gas-phase dissociative ionization e⁻ + AlMe2(Me-amd) → AlMe(Me-amd)⁺ + CH3 + 2 e⁻, Me-amd: N,N'-dimethylacetamidinato / r2SCAN-D4//ωB97X-D3(BJ) (remark: not checked against measurements) / thermochemical threshold energy at 0 K: 8.41 eV